First-principles data

Crystal & Space group & Case & Theory & Result \\
\hline
platinum beryllium silicide (PtBeSi) & Pnma & - & r2SCAN & density 10.19 g/cm³; cohesive energy 5.15 eV/atom; states at Fermi level 0.259 per eV per atom \\
sodium lithium niobium oxide (NaLiNb$_2$O$_6$) & R3 & - & r²SCAN+rVV10 & change of the mean refractive index with pressure 5.63 10⁻³ per GPa; largest stress-optic coefficient 29.1 per TPa; largest acousto-optic figure of merit for longitudinal sound 6.48 10⁻¹⁵ s³/kg; largest Brillouin figure n⁷p²/ρv 599.3 10⁻⁹ m² s/kg \\
Ruddlesden-Popper barium orthostannate & I4/mmm & temperature: 300, carriers: electrons, doping: 19 & r²SCAN's bands with HSE06's correction to the gap (without spin-orbit coupling) & calculated band gap of the bands used 4.45 eV \\
PdZrSe$_2$S$_2$ & R-3m & spin polarization neglected & r²SCAN+rVV10 & density 5.09 g/cm³; cohesive energy 4.70 eV/atom \\